Computed values

Crystal; Space group; Case; Method; Remark; ⁴⁷Ti principal hyperfine coupling constant (smallest in magnitude) [MHz]; Intermediate-magnitude principal value of the ⁴⁷Ti hyperfine tensor [MHz]; ⁴⁷Ti hyperfine matrix eigenvalue with the largest absolute value [MHz]; a_iso^core(⁴⁷Ti) [MHz]
anatase TiO2; I41/amd; Bi on Ti's site, charge 0, spin 1/2, about D2d symmetry, nucleus: Ti with 6 O at 1.89 to 2.04 Å, 3.85 Å from the atom with the most spin, mean of 4 alike; DFT-HSE06; this charge is never the stable one; 0.35; -0.49; 1.22; 1.19